First-principles data

With r2SCAN meta-GGA, we obtain for orthorhombic TiHfPb$_2$O$_6$ (Pmm2, #25) a computed electronic band gap of 2.7 eV. Calculations on Rh5B4 (P63/mmc) (-1% uniaxial strain along [11-20]) with PET-OMAD-S (machine-learned potential) yield an E$_{strain}$ of 0.721 meV per atom and a uniaxial tensile stress (negative in compression) of -2.179 GPa.